Simulation summary

* Fe4Se3S, 2D sheet: MACE-MPA-0 (machine-learned potential) (remark: doubtful: the cell and its end members may not have kept one structure) alloy formation energy referenced to the corresponding FeS and FeSe sheets 7.986 meV atom⁻¹
* Fe2SeS, 2D sheet: PBE (remark: doubtful: the cell and its end members may not have kept one structure) alloy formation energy referenced to the corresponding FeS and FeSe sheets -4.661 meV atom⁻¹